elementary step H2* → 2 H* on Al3Sc(111) with mixed Al/Sc termination / harmonic transition-state theory on rev-vdW-DF2 (remark: this method missed its lab check on barriers; DFT didn't follow the whole path) / log10 of the forward rate constant in s⁻¹ (200 °C): 8.2 / log10 of the forward rate constant in s⁻¹ (300 °C): 8.9 / log10 of the forward rate constant in s⁻¹ (400 °C): 9.3 / log10 of the backward rate constant in s⁻¹ (300 °C, per site at unit coverages): 4.3 / log10 of the reaction probability per collision from the gas (300 °C): -3.2
reaction H2O* + O* → 2 OH* on Si-terminated tetragonal MoSi2(112) precovered with 14.5 O per nm², 1.24 nm² surface supercell / harmonic transition-state theory on r2SCAN+rVV10//rev-vdW-DF2 (remark: the same calculation in rev-vdW-DF2 missed its lab check on clean surfaces' barriers; the surface itself rearranges; the layer has a lower arrangement that the search missed; the layer rearranges into a lower form than its reference; may include a further rebuilding of the surface) / log10 of the forward rate constant in s⁻¹ (200 °C, per site at unit coverages): 12.6 / log10 of the forward rate constant in s⁻¹ (300 °C, per site at unit coverages): 12.7 / log10 of the forward rate constant in s⁻¹ (400 °C, per site at unit coverages): 12.8
H transfer from N2H4* to Me-amd* to form HMe-amd* and NH2NH* on Ru(10-11), HMe-amd: N,N'-dimethylacetamidine, Me-amd: N,N'-dimethylacetamidinate / harmonic transition-state theory on r2SCAN+rVV10//rev-vdW-DF2 (remark: the same calculation in rev-vdW-DF2 missed its lab check on barriers) / log10 of the forward rate constant in s⁻¹ (200 °C, per site at unit coverages): 5.7 / log10 of the forward rate constant in s⁻¹ (300 °C, per site at unit coverages): 6.9 / log10 of the forward rate constant in s⁻¹ (400 °C, per site at unit coverages): 7.6 / log10 of the backward rate constant in s⁻¹ (300 °C, per site at unit coverages): 3.8
the reaction HI* + O* → OH* + I* on Mo(110) / harmonic transition-state theory on RPBE//rev-vdW-DF2 / log10 of the forward rate constant in s⁻¹ (200 °C, per site at unit coverages): 10.9 / log10 of the forward rate constant in s⁻¹ (300 °C, per site at unit coverages): 11.2 / log10 of the forward rate constant in s⁻¹ (400 °C, per site at unit coverages): 11.4 / log10 of the backward rate constant in s⁻¹ (300 °C, per site at unit coverages): 1.5
reaction Ir(C2H4)2(Cp)* → Ir(C2H4)(Cp)* + C2H4* on Ir(111) / harmonic transition-state theory on r2SCAN+rVV10//rev-vdW-DF2 (remark: the same calculation in rev-vdW-DF2 missed its lab check on barriers; only an estimate, as no saddle converged) / log10 of the forward rate constant in s⁻¹ (200 °C): 1.8 / log10 of the forward rate constant in s⁻¹ (300 °C): 4.2 / log10 of the forward rate constant in s⁻¹ (400 °C): 5.9 / log10 of the backward rate constant in s⁻¹ (300 °C, per site at unit coverages): -20.7 / log10 of the reaction probability per collision from the gas (300 °C): -2.3
the reaction Ti(N(CH3)2)2* + H* → Ti(N(CH3)2)* + HN(CH3)2* on Si/Ti-terminated C54-TiSi2(131) (axes a < b < c) / harmonic transition-state theory on optB88-vdW//rev-vdW-DF2 (remark: the same calculation in rev-vdW-DF2 missed its lab check on barriers; the saddle has no imaginary mode on a rigid slab; the surface itself rearranges; the saddle is only one stage's, and another may be higher; DFT didn't follow the whole path) / log10 of the forward rate constant in s⁻¹ (200 °C, per site at unit coverages): -4.2 / log10 of the forward rate constant in s⁻¹ (300 °C, per site at unit coverages): -1.3 / log10 of the forward rate constant in s⁻¹ (400 °C, per site at unit coverages): 0.6 / log10 of the backward rate constant in s⁻¹ (300 °C, per site at unit coverages): 7.4
the reaction SiF2* → SiF* + F* on Si-terminated NbSi2(10-12) / harmonic transition-state theory on r2SCAN+rVV10//rev-vdW-DF2 (remark: the same calculation in rev-vdW-DF2 missed its lab check on barriers) / log10 of the forward rate constant in s⁻¹ (200 °C): 6.9 / log10 of the forward rate constant in s⁻¹ (300 °C): 7.8 / log10 of the forward rate constant in s⁻¹ (400 °C): 8.5 / log10 of the backward rate constant in s⁻¹ (300 °C, per site at unit coverages): 5.5 / log10 of the reaction probability per collision from the gas (300 °C): 0.0
reaction RhO(EtCp)* → Rh(EtCp)* + O* on Rh(211) / harmonic transition-state theory on RPBE//rev-vdW-DF2 (remark: a bond is so stretched that an adsorbate may be little more than its pieces; the barrier may be far too high, as the path may not begin at the reactant's lowest pose) / log10 of the forward rate constant in s⁻¹ (200 °C): 7.2 / log10 of the forward rate constant in s⁻¹ (300 °C): 8.2 / log10 of the forward rate constant in s⁻¹ (400 °C): 8.9
dissociation step *Si(CH3)(CHCH2) → *SiCH3 + *CH2CH on the Al-terminated (001) facet of theta-phase CuAl2 / harmonic transition-state theory on RPBE//rev-vdW-DF2 / log10 of the forward rate constant in s⁻¹ (200 °C): 2.4 / log10 of the forward rate constant in s⁻¹ (300 °C): 4.3 / log10 of the forward rate constant in s⁻¹ (400 °C): 5.6 / log10 of the backward rate constant in s⁻¹ (300 °C, per site at unit coverages): 1.5
reaction Ti(CH3CH(CH2)CH3)(N(CH3)2)2Cl* → Ti(N(CH3)2)2Cl* + CH3CH(CH2)CH3* on Al-terminated Al3Ti(110) / harmonic transition-state theory on optB88-vdW//rev-vdW-DF2 (remark: the same calculation in rev-vdW-DF2 missed its lab check on barriers) / log10 of the forward rate constant in s⁻¹ (200 °C): 8.1 / log10 of the forward rate constant in s⁻¹ (300 °C): 9.0 / log10 of the forward rate constant in s⁻¹ (400 °C): 9.7 / log10 of the backward rate constant in s⁻¹ (300 °C, per site at unit coverages): 2.5
cleavage of fluorine from surface-bound AlH(CH3)2F, with AlH(CH3)2 and F both staying adsorbed, on RuAl(100) terminated by aluminum / harmonic transition-state theory on r2SCAN+rVV10//rev-vdW-DF2 (remark: the same calculation in rev-vdW-DF2 missed its lab check on barriers) / log10 of the forward rate constant in s⁻¹ (200 °C): 5.9 / log10 of the forward rate constant in s⁻¹ (300 °C): 7.1 / log10 of the forward rate constant in s⁻¹ (400 °C): 8.0 / log10 of the backward rate constant in s⁻¹ (300 °C, per site at unit coverages): 10.2
Langmuir–Hinshelwood step H* + Rh(CH3CH(CH2)CH3)(PF3)2* → CH3CH(CH3)CH3* + Rh(PF3)2* on RhAl(110) (Al/Rh-terminated) / harmonic transition-state theory on rev-vdW-DF2 (remark: this method missed its lab check on barriers) / log10 of the forward rate constant in s⁻¹ (200 °C, per site at unit coverages): 9.3 / log10 of the forward rate constant in s⁻¹ (300 °C, per site at unit coverages): 10.0 / log10 of the forward rate constant in s⁻¹ (400 °C, per site at unit coverages): 10.4 / log10 of the backward rate constant in s⁻¹ (300 °C, per site at unit coverages): 2.6
the reaction CN* → C* + N* on Hf/N-terminated HfN(100) / harmonic transition-state theory on optB88-vdW//rev-vdW-DF2 (remark: the same calculation in rev-vdW-DF2 missed its lab check on barriers; the program warned about an electronic state; a much lower path may exist) / log10 of the forward rate constant in s⁻¹ (200 °C): -24.3 / log10 of the forward rate constant in s⁻¹ (300 °C): -17.9 / log10 of the forward rate constant in s⁻¹ (400 °C): -13.5 / log10 of the backward rate constant in s⁻¹ (300 °C, per site at unit coverages): 3.7
the reaction TaI* + H* → Ta* + HI* on Si-terminated TaSi2(10-12) / harmonic transition-state theory on r2SCAN+rVV10//rev-vdW-DF2 (remark: the same calculation in rev-vdW-DF2 missed its lab check on barriers) / log10 of the forward rate constant in s⁻¹ (200 °C, per site at unit coverages): -18.1 / log10 of the forward rate constant in s⁻¹ (300 °C, per site at unit coverages): -12.6 / log10 of the forward rate constant in s⁻¹ (400 °C, per site at unit coverages): -8.7 / log10 of the backward rate constant in s⁻¹ (300 °C, per site at unit coverages): 12.1
I loss from SiI2N(C(CH3)(NCH(CH3)2))(CH(CH3)2)* to give SiIN(C(CH3)(NCH(CH3)2))(CH(CH3)2)* + I* on NiSi(111) (Ni/Si-terminated) / harmonic transition-state theory on r2SCAN+rVV10//rev-vdW-DF2 (remark: the same calculation in rev-vdW-DF2 missed its lab check on barriers; the saddle has no imaginary mode on a rigid slab; close to its periodic image, so may depend on the cell's size) / log10 of the forward rate constant in s⁻¹ (200 °C): 12.2 / log10 of the forward rate constant in s⁻¹ (300 °C): 12.2 / log10 of the forward rate constant in s⁻¹ (400 °C): 12.3
the reaction C2H4* → 2 CH2* on Si-terminated PtSi(011) (axes b < a < c) / harmonic transition-state theory on rev-vdW-DF2 (remark: this method missed its lab check on barriers) / log10 of the forward rate constant in s⁻¹ (200 °C): -8.9 / log10 of the forward rate constant in s⁻¹ (300 °C): -4.7 / log10 of the forward rate constant in s⁻¹ (400 °C): -1.8 / log10 of the backward rate constant in s⁻¹ (300 °C, per site at unit coverages): 6.1 / log10 of the reaction probability per collision from the gas (300 °C): -6.7